With r2SCAN+rVV10, we obtain for a substrate-free HfO₂ film with a thickness of 5 cation layers, cut parallel to the (111) plane of the polar Pca21 crystal (polar axis: c, cell area: 45 Å², adsorbed H₂O: 3 per face, H⁺ moved from positive to negative face: 1) (remark: not checked against measurements) an average bond length d_avg of O coordinated to 3 metal atoms at the surface with positive polarization charge of 2.13 Å, an average net atomic charge (Bader) of oxygen with 3 cation neighbors at the polarization's positive face of -1.32 e, an average bond length d_avg of O coordinated to 4 metal atoms at the surface with positive polarization charge of 2.16 Å, an average net atomic charge (Bader) of oxygen with 4 cation neighbors at the polarization's positive face of -1.34 e, an average bond length of OH coordinated to 1 cation on the positively polarized surface of 2.06 Å and a mean q_Bader of OH bound to 1 cation (P+ surface) of -0.67 e.
Calculations on the etch step (*O)SiF3 + NH3(g) → *OH + SiF3(NH2)(g) (NH3 breaking the last Si-O back bond; once the site has reacted with 2 HF) on amorphous SiO₂ surface bearing 4.1 OH per square nanometer (initial coordination shell of the reacting Si: 3 F at 1.56, 1.57 and 1.57 Å plus 1 O at 1.60 Å, scissile bond 1.60 Å, supercell area 1.45 nm²) with rev-vdW-DF2//r2SCAN+rVV10 (remark: r2SCAN+rVV10 missed its lab check on barriers; a higher saddle may lie on the way; one patch of a glass that a learned potential made; one site of one small amorphous model; the surface is metastable, as it has a lower form) yield a forward barrier from the adsorbed state of 1.57 eV, an ETS (relative to separated reactants) of 0.65 eV and an energy barrier for the back reaction from the adsorbed product complex of 0.69 eV.
Calculations on a surface Ru atom (bonded to 9 Ru, and to N of the adsorbate; 1.1 Å below the adsorbate-free surface's top heavy atom) beside the adsorbed product of the step Ti(NMe2)4 → Ti(NMe2)3* + NMe2* on Ru(0001)-p(2×2)-O (θ = 1/4, hcp sites) (coverage = 0.99/nm2) with PBEsol ΔSCF on r2SCAN+rVV10 geometries (remark: its lab check passed, but had no case like this; the product may have lower forms) yield an EB(Ru 3d5/2) (EF = 0, calibrated to one experimental line) of 280.00 eV and a binding energy offset of the ruthenium 3d5/2 photoemission peak from the substrate's own peak of 0.01 eV.
Calculations on a free pair of neutral rubidium and tungsten atoms (lowest state found, impact parameter b = 0, vs. Ecm) with scalar-relativistic Hartree-Fock (remark: not checked against measurements) yield an internuclear separation at closest approach for E = 300 eV of 0.943 Å, an internuclear separation at closest approach for E = 1000 eV of 0.692 Å and an internuclear separation at closest approach for E = 3000 eV of 0.510 Å.
With transition-state theory on ωB97M-V//r2SCAN+rVV10, we obtain for the reaction O-H* + Hf(NMe2)4 → O-Hf(NMe2)3* + HNMe2 (Hf(NMe2)4 = tetrakis(dimethylamido)hafnium) at a full inhibitor layer of (dimethylamino)trimethylsilane (bound by SiMe3(NMe2) + H* → SiC3H9* + C2H7N; 3.0 per nm²), less one molecule per cell, on hydroxylated monoclinic ZrO2(-111), with 4.5 bridging OH per nm² (1.33 nm² cell, gas at 10 Pa) (remark: not checked against measurements; with estimated vibrations) a log10(r_net / s⁻¹) per site at 150 °C, competing reactions neglected of -0.3, a log10(r_net / s⁻¹) per site at 250 °C, competing reactions neglected of -1.4 and a log10(r_net / s⁻¹) per site at 350 °C, competing reactions neglected of -2.1.
Calculations on rutile TiO2 with 2 Al for Ti and 1 O vacancy in 8 formula units (lowest arrangement found, (110) film strained 50% of the way to the lattice of RuO2, space group Cm, the ideal rutile cell's axes a ≤ b) with r2SCAN+rVV10 (remark: not checked against measurements) yield a unit-cell dimension a of 4.498 Å, a unit-cell edge length b of 4.498 Å, a lattice parameter c of 3.030 Å, a unit-cell volume per formula unit (V/Z) of 30.63 Å^3 and a maximum lattice angle deviation from 90° of 1.6 degrees.
Calculations on the aqueous half-reaction [Sn(OH)5(H2O)]⁻ + 2 H⁺ + 2 e⁻ ⇌ [Sn(OH)3]⁻ + 3 H2O with ωB97M-V/C-PCM//B3LYP-D4 with no outer waters (remark: the same calculation in ωB97M-V/SMD missed its lab check) yield a standard half-cell reduction potential versus SHE of 0.24 V.
Calculations on polar o-ZrO₂ co-doped on the cation sublattice with Sc (6.25%) and V (6.25%) (zero stress, single Zr₂₈Sc₂V₂O₆₄ SQS, single domain, axis 1 ∥ long axis, axis 3 ∥ P (fluorite reference)) with LDA (remark: not checked against measurements) yield an e33 of -2.30 C/m², an e31 of -2.44 C/m², an e32 of -2.63 C/m², an e15 of 0.35 C/m² and an e24 of 0.77 C/m².
Calculations on the reaction Hf-O + H2O → Hf-OH + H-O of one molecule with one Hf-O bond in glassy Hf₂Si₂O₅N₂ (at one 2.36 Å bond picked as typical, with the attacked Hf bonded to 6 O and 1 N, and the leaving O to 3 Hf at angles of 91° and 124° to the bond, in the product) with r2SCAN+rVV10 (remark: a learned potential made the glass; other bonds change too) yield a r(Hf_attacked–O_leaving) of 3.14 Å, an internuclear distance r between the attacked hafnium and the oxygen of the attacking molecule of 2.14 Å, a separation between the incoming molecule's O and the transferred H of 1.65 Å and an O(leaving)–H(transferred) distance of 1.00 Å.
Calculations on the gas-phase reaction Lu(OEt)3 → Lu(OEt)2 + OEt with PBE0-D3(BJ) yield a Lu-O bond distance to the departing ligand in the reactant complex of 1.991 Å, a total Wiberg-Mayer bond order to the dissociating ligand of 0.91, a relaxed force constant of the cleaved bond, before cleavage of 319 N/m, a net charge on the dissociating ligand in the undissociated reactant from Bader analysis of -0.74 e and an electronic dissociation energy to unrelaxed fragments of 439 kJ mol⁻¹.
With r²SCAN, we obtain for Cu substituting for Si at the Σ5 (310)[001] symmetric tilt grain boundary in diamond-cubic Si (substituting for Si 3.6 Å from the boundary plane, charge 0, one solute atom per 0.94 nm²) (remark: not checked against measurements) a dopant or impurity segregation energy, bulk Si substitutional site as zero (negative if trapped) of -0.20 eV.
With HSE06 on r2SCAN+rVV10 geometries, we obtain for Al-doped antipolar orthorhombic Pbca Hf₀.₅Zr₀.₅O₂ with 6.25% Al on the cation sites and 1.56% charge-compensating O vacancies on the O sites (Hf₁₅Zr₁₅Al₂O₆₃ SQS supercell, one configuration, matched to the polar phase's (111) plane at 0% biaxial strain, own lowest-energy orientation) (remark: not checked against measurements) a calculated band gap (counting any defect levels) of 5.3 eV.